Simulation summary

| compound | space group | system | theory | remark | result | measured |
|---|---|---|---|---|---|---|
| InGa3As2Sb2 | Amm2 | at 8 GPa | r2SCAN meta-GGA | - | lowest Γ-point phonon frequency excluding acoustic modes (imaginary reported as negative) 27.00 cm-1 | - |
| Rh1 Sn1 Sr1 | P4/nmm, tetragonal | under uniaxial strain of +3% in the [110] direction, other dimensions fixed | MACE-MPA-0 (machine-learned potential) | - | lowest Γ-point phonon frequency excluding acoustic modes (imaginary reported as negative) 62.73 cm-1 | - |
| Sb2B3P4As | R3m | - | DFT (PBEsol) | - | lowest Γ-point phonon frequency excluding acoustic modes (imaginary reported as negative) -32.42 cm-1 | - |
| Fe1 Ga5 La1 | P4/mmm, tetragonal | - | PET-OMat-S (machine-learned potential) | not the ground state | lowest Γ-point phonon frequency excluding acoustic modes (imaginary reported as negative) 53.33 cm-1 | - |
| Ni1 Pt1 Ta1 Zn1 | I-4m2, tetragonal | - | PET-OMat-S (machine-learned potential) | - | lowest Γ-point phonon frequency excluding acoustic modes (imaginary reported as negative) 122.6 cm-1 | - |
| Ba3 O8 Sb2 | R-3m, rhombohedral | (0001) biaxial strain, ε = +2.4% | DFT (PBEsol) | - | lowest Γ-point phonon frequency excluding acoustic modes (imaginary reported as negative) -61.44 cm-1 | - |
| Bi1 Sb1 Se1 Te2 | P2/m, monoclinic | -0.75% uniaxial strain parallel to [010] | r2SCAN+D3(BJ) | - | lowest Γ-point phonon frequency excluding acoustic modes (imaginary reported as negative) 40.16 cm-1 | - |
| F2 Te1 Th1 | Pmmn, orthorhombic | -1.6% uniaxial strain parallel to [001] | DFT (PBEsol) | - | lowest Γ-point phonon frequency excluding acoustic modes (imaginary reported as negative) 65.38 cm-1 | - |
| half-Heusler TiIrAs | F-43m | at 8 GPa | HSE06 hybrid DFT | - | lowest Γ-point phonon frequency excluding acoustic modes (imaginary reported as negative) 227.5 cm-1 | - |
| Ag1 Cu1 In2 Ni2 | P3m1, trigonal | (11-20) biaxial strain, ε = -3% | DFT (PBEsol) | - | lowest Γ-point phonon frequency excluding acoustic modes (imaginary reported as negative) 64.23 cm-1 | - |
| ordered Sn0.6Si0.3Ge0.1 | R3m, rhombohedral | under uniaxial strain of +1% in the [11-20] direction, other dimensions fixed | r2SCAN meta-GGA | - | lowest Γ-point phonon frequency excluding acoustic modes (imaginary reported as negative) 32.43 cm-1 | - |
| C54 titanium digermanide | Fddd, orthorhombic | (001) biaxial strain, ε = -1% | DFT-LDA | - | lowest Γ-point phonon frequency excluding acoustic modes (imaginary reported as negative) 97.89 cm-1 | - |
| Cu3Au-type Mn3Ge | - | (001) biaxial strain, ε = -2% | r2SCAN meta-GGA | - | lowest Γ-point phonon frequency excluding acoustic modes (imaginary reported as negative) 180.1 cm-1 | - |
| SrCu2SiS4 | I-42m | - | HSE06 hybrid DFT | - | lowest Γ-point phonon frequency excluding acoustic modes (imaginary reported as negative) 56.16 cm-1 | - |
| Cs2YbCl4 | I4/mmm | - | DFT-LDA | - | lowest Γ-point phonon frequency excluding acoustic modes (imaginary reported as negative) 41.72 cm-1 | - |
| HfTiInAl | P4mm | - | PET-OMat-S (machine-learned potential) | - | lowest Γ-point phonon frequency excluding acoustic modes (imaginary reported as negative) 86.20 cm-1 | - |
| Na1 Nb2 O6 Rb1 | Pm, monoclinic | - | MACE-MPA-0 (machine-learned potential) | - | lowest Γ-point phonon frequency excluding acoustic modes (imaginary reported as negative) 73.41 cm-1 | - |
| Co1 Cu1 | Amm2, orthorhombic | - | DFT (PBEsol) | - | lowest Γ-point phonon frequency excluding acoustic modes (imaginary reported as negative) 119.7 cm-1 | - |
| Hf1 Ni2 Si2 | I4/mmm, tetragonal | - | HSE12s | - | lowest Γ-point phonon frequency excluding acoustic modes (imaginary reported as negative) 145.8 cm-1 | - |
| Ca1 Cu1 F1 Te1 | P4/nmm, tetragonal | (001) biaxial strain, ε = -0.75% | SevenNet-0 (machine-learned potential) | - | lowest Γ-point phonon frequency excluding acoustic modes (imaginary reported as negative) 32.82 cm-1 | - |
| Na2 S2 Se2 Si1 Zn1 | Fmm2, orthorhombic | (010) biaxial strain, ε = +1.2% | r2SCAN meta-GGA | - | lowest Γ-point phonon frequency excluding acoustic modes (imaginary reported as negative) 68.08 cm-1; average high-frequency dielectric constant 4.289; isotropically averaged refractive index n(λ → ∞) 2.071 | - |
| Ta2GeC | P63/mmc | - | r2SCAN meta-GGA | - | lowest Γ-point phonon frequency excluding acoustic modes (imaginary reported as negative) 79.56 cm-1 | - |
| MgZn2Sc2O6 | R3m | - | SevenNet-l3i5 (machine-learned potential) | - | lowest Γ-point phonon frequency excluding acoustic modes (imaginary reported as negative) 69.76 cm-1 | - |
| SrSiO3 | Pm-3m | at 15 GPa | r2SCAN meta-GGA | - | lowest Γ-point phonon frequency excluding acoustic modes (imaginary reported as negative) 284.0 cm-1; average high-frequency dielectric constant 3.635; isotropically averaged refractive index n(λ → ∞) 1.907; extraordinary minus ordinary refractive index 0.000 | SrSiO3 (monoclinic) at ambient pressure: refractive index 1.637 (at 589 nm, larger of two listed indices) |
| Al1 B2 Ga1 N4 | R3m, rhombohedral | P = 3 GPa | r2SCAN meta-GGA | - | lowest Γ-point phonon frequency excluding acoustic modes (imaginary reported as negative) 135.7 cm-1; Tr(κ_L)/3 at 300 K 26.64 W/(m·K); κ_lat ⊥ c at 300 K 30.75 W/(m·K); mean phonon thermal conductivity κ_ph at 300 K, excluding phonon-isotope scattering 27.46 W/(m·K) | - |
| Li2 Ni1 O2 | R-3m, rhombohedral | - | r2SCAN meta-GGA | - | lowest Γ-point phonon frequency excluding acoustic modes (imaginary reported as negative) 222.4 cm-1 | - |
| B1 Co1 Pt1 Y2 | P4/mmm, tetragonal | - | MACE-MPA-0 (machine-learned potential) | - | lowest Γ-point phonon frequency excluding acoustic modes (imaginary reported as negative) -43.65 cm-1 | - |
| Cd1 Cl6 Rb1 Tl1 | P312, trigonal | - | DFT-LDA | doubtful: it relaxed to a cell whose proportions differ from the given one's by over 8% | lowest Γ-point phonon frequency excluding acoustic modes (imaginary reported as negative) 31.00 cm-1 | - |
| Co1 Cu1 Sn4 | P4/mmm, tetragonal | - | HSE06 hybrid DFT | - | lowest Γ-point phonon frequency excluding acoustic modes (imaginary reported as negative) 69.32 cm-1 | - |
| C5Bi4 | R3c | - | rVV10 | - | lowest Γ-point phonon frequency excluding acoustic modes (imaginary reported as negative) 33.01 cm-1 | - |
| Cd2SiGePAs3 | P1 | - | r2SCAN meta-GGA | - | lowest Γ-point phonon frequency excluding acoustic modes (imaginary reported as negative) 52.41 cm-1 | - |
| RuGe2 | C2/m | -1% uniaxial strain along [100] | r2SCAN meta-GGA | - | lowest Γ-point phonon frequency excluding acoustic modes (imaginary reported as negative) 123.5 cm-1 | - |